DFT results

crystal  space group  case  measured  theory  remark  result
cubic AuZnAl  F-43m  at the lattice parameters of PtZnAl  -  GGA-PBE  -  lowest optical phonon at the zone centre (negative if imaginary) 192.9 cm⁻¹
Pt2Ga3  P-3m1  -  -  AM05  -  formation energy -0.6 eV/atom
tetragonal BaCaHfTiO6  I-4  biaxially strained by -4.5% in the (001) plane, cell otherwise fixed  -  DFT-LDA  -  energy relative to the unstrained cell 72.04 meV/atom; mean in-plane stress, positive in tension -22.46 GPa
orthorhombic ordered Sn0.5Si0.5O2  Pnc2  +2.25% [001]/[010] shear strain  -  GGA-PBE  -  energy relative to the unstrained cell 0.465 meV/atom; shear stress 0.633 GPa
monoclinic Sc2GeSnO7  Cm  -  -  GGA-PBE  doubtful  hole mass (harmonic mean over directions) 2.308 m_e
ZnHgS2  P4/mmm  -  -  GGA-PBE  -  density 7.097 g/cm³; mean distance to the nearest neighbour 2.656 Å; lattice constant a 3.813 Å; lattice constant c 5.312 Å; mean distance from the Zn site to its 6 nearest neighbours 2.683 Å
monoclinic ordered Ge0.5Si2.5N4  Pm  +1% biaxial strain parallel to (010)  -  GFN1-xTB (tight binding)  -  energy relative to the unstrained cell 2.741 meV/atom; mean in-plane stress, positive in tension 3.756 GPa
TiMoTe4  -  two-dimensional crystal  -  GGA-PBE  -  density of states within about 0.2 eV of the Fermi level 0.632 states/eV per atom
tetragonal MnFe2Ni2  I4mm  ε_[001] = +1%, uniaxial  -  GGA-PBE  -  lattice constant a 2.469 Å; lattice constant c 17.78 Å; density 8.698 g/cm³; mean distance to the nearest neighbour 2.437 Å; shortest distance from Fe to its first shell of neighbours 2.388 Å; longest distance from Fe to its first shell of neighbours 2.533 Å
zincblende cadmium telluride  -  -  shear modulus 14.2 GPa, Young's modulus 38.4 GPa, Poisson's ratio 0.41 (zincblende), longitudinal speed of sound 3.08 km/s  DFT-LDA  -  shear modulus (Hill average) 13.82 GPa; Young's modulus (Hill average) 37.69 GPa; energy relative to the wurtzite structure -3.24 meV/atom; Poisson's ratio (Hill average) 0.364; longitudinal speed of sound in a polycrystal 3.279 km/s
CoSb2  Pnnm  -  CoSb2 (P21/c): formation enthalpy -54 kJ/mol (298 K)  r²SCAN  doubtful: it includes the strain energy of another functional's geometry  formation energy -0.1 eV/atom
cubic In (indium)  Fm-3m  -  -  PET-OMat-S (machine-learned potential)  -  elastic constant C11 26.83 GPa; elastic constant C12 38.37 GPa; elastic constant C44 21.05 GPa